First-principles data

* H interstitial near the HfO<sub>2</sub>–Ge(001) interface, 3.9 Å deep in the Ge from interface 1, upper Ge(001) surface facing HfO<sub>2</sub>, bonds to 1 Ge at charge +1 vs. 1 Ge at charge -1: DFT-HSE06 (remark: one site in one model; a metastable level; its depth differs with its charge; this method missed its lab check) thermodynamic charge-state transition energy (0/-1) from the top of the germanium valence band 0.30 eV, trap depth below the Ge conduction band, 0/-1 transition 0.37 eV, trap energy E<sub>T</sub> − E<sub>V</sub> for the 0/-1 transition, with respect to the a-HfO<sub>2</sub> valence band 2.14 eV, thermodynamic transition level (0/-1), energy below the conduction band minimum of amorphous HfO<sub>2</sub> 3.42 eV
* near-interface O vacancy in Al<sub>2</sub>O<sub>3</sub>/Ge(001), 0.6 Angstrom into the amorphous Al<sub>2</sub>O<sub>3</sub> layer from interface 2, the lower Ge(001) surface facing Al<sub>2</sub>O<sub>3</sub>, site bonded to 1 Al + 2 Ge: DFT-r2SCAN (remark: one site in one model; one charge is only metastable; includes a wider rearrangement of the stack; not converged with the cell's size; the same calculation in HSE06 missed its lab check) thermodynamic charge-state transition energy (0/-2) from the top of the germanium valence band 0.61 eV